{"formula": "Cu4Ni2Zr3", "sg": "P-62m", "xc": "r²SCAN", "formation energy per atom [eV atom⁻¹]": -0.29}
{"formula": "Zn3Rh2Y", "sg": "P6/mmm", "xc": "r²SCAN", "mean atomic volume [Å³ per atom]": 16.5}